Calculated properties

Q: What does r²SCAN+U+rVV10 give for Br9Cr2Cs3K (space group No. 164)?
A: The field gradient Vzz (K) is -0.84 ×10²¹ V/m², the field gradient's asymmetry (K) is 0.31, the quadrupole coupling size (K) is 1.23 MHz, the highest NQR line (K) is 0.626 MHz, the field gradient Vzz (Cr) is -5.55 ×10²¹ V/m² and the field gradient's asymmetry (Cr) is 0.03.

Task: estimate the DFT (r2SCAN) result for La2SeSF2 (space group P4mm).
Answer: field gradient Vzz (F) 0.65 ×10²¹ V/m² and field gradient's asymmetry (F) 0.18